Simulation summary

| Compound | Symmetry | Case | Functional | Remark | Result | experiment |
|---|---|---|---|---|---|---|
| L12 NiAu$_{3}$(111) surface | - | 11.5 Å thick film | DFT-PBEsol | - | average nearest-neighbor distance 2.752 Å; extent of the slab's atomic coordinates along the surface normal 9.264 Å; closest atom–atom distance 2.695 Å | - |
| zinc-blende GaAs | F-43m | - | HSE06@PBE | - | calculated energy band gap 0.84 eV | band gap 1.35 eV (direct) |
| Cu$_{2}$Pt(001) surface | Immm, #71 | 11.9 Å thick film | DFT-r2SCAN | doubtful: it includes the strain energy of another functional's geometry | surface energy γ 1.62 J m⁻² | - |
| Li4BaN2 | I41/amd | (110) surface, 5.4 Å film | DFT-PBE | - | vacuum work function 2.03 eV | - |
| SnTaSe$_{4}$ | P2/m, #10 | atomically thin sheet, 1-layer | PBE+D3(BJ) | - | average nearest-neighbor distance 2.625 Å; out-of-plane distance between the outermost atoms 3.151 Å; cell parameter a 3.624 Å; b lattice parameter 6.750 Å | - |
| SrGeMoO$_{6}$ | P312, #149 | - | DFT-PBE | - | volume per atom 13.8 Å³ per atom | - |
| Ti$_{2}$SiGe | P2$_{1}$/m, #11 | Vac$_{Ti}$ (q = 0) (site 2 of 4), 32-atom host supercell | DFT-r2SCAN | - | electronic DOS in a window of about ±0.4 eV centered on the Fermi energy 0.473 states/eV per atom | - |
| TiNbC | P3m1 | - | DFT-PBE | - | electronic DOS in a window of about ±0.2 eV centered on the Fermi energy 0.968 states/eV per atom; mean Fermi velocity ⟨v$_{F}$⟩ 2.621 10⁵ m/s | - |
| GaCuSSe | P3m1, #156 | - | PET-OMat-S (machine-learned potential) | - | lowest zone-center optical phonon frequency (negative if imaginary) 51.68 cm-1 | - |
| CdMg$_{3}$O$_{4}$ | P-43m, #215 | - | RPBE | - | formation energy per atom -2.19 eV per atom | - |
| TiTaAgAl$_{3}$ | Amm2 | v$_{\mathrm{Al}}^{0}$ center (site 2 of 3), 36 atoms per supercell, pure elements as reference | SevenNet-l3i5 (machine-learned potential) | - | E$_{form}$ 1.76 eV | - |
| Mg3Hg2S2Te3 | Cm | - | DFT (LDA) | - | formation energy per atom -0.69 eV per atom | - |